Simulation summary

DD-RSH-CAM predicts that an interstitial C atom (C$_{i}$) in orthorhombic YF$_{3}$ (Pnma) (remark: the guest may have taken a host atom's site; this charge state isn't settled) has a shortest C–Y separation, defect charge -3 of 2.25 Å.